Calculated properties

Formula  Space group  Case  Functional  Remark  Result
Ru  Fm-3m  under a constant hydrostatic pressure of 4 GPa, in shear on (111) along [11-2], other stresses relaxed, stress and strain counted from the hydrostatic state  r2SCAN meta-GGA  -  strain enthalpy (at 1.4% shear strain) 1.3 meV/atom; strain enthalpy (at 3.5% shear strain) 7.9 meV/atom; strain enthalpy (at 7% shear strain) 31.6 meV/atom
WC  P6̄m2  WC-type, [21̄1̄0] tension under a constant hydrostatic pressure of 8 GPa, other stress components relaxed, stress and strain relative to the hydrostatic state  r2SCAN meta-GGA  -  strain enthalpy (at 1% tensile strain) 2.1 meV/atom; strain enthalpy (at 2.5% tensile strain) 12.6 meV/atom; strain enthalpy (at 5% tensile strain) 47.5 meV/atom; strain enthalpy (at 7.5% tensile strain) 100.8 meV/atom; strain enthalpy (at 10% tensile strain) 169.7 meV/atom; strain enthalpy (at 12.5% tensile strain) 250.5 meV/atom
NbN  Fm3̄m  pulled along [111] under a steady isostatic pressure of 8 GPa, otherwise free to deform, stress and strain zeroed after pressurization  r2SCAN meta-GGA  in r2SCAN the structure is unstable, or nearly so, even before it's strained  strain enthalpy (at 55% tensile strain) 1923.3 meV/atom; strain enthalpy (at 57.5% tensile strain) 2070.8 meV/atom; strain enthalpy (at 60% tensile strain) 2216.2 meV/atom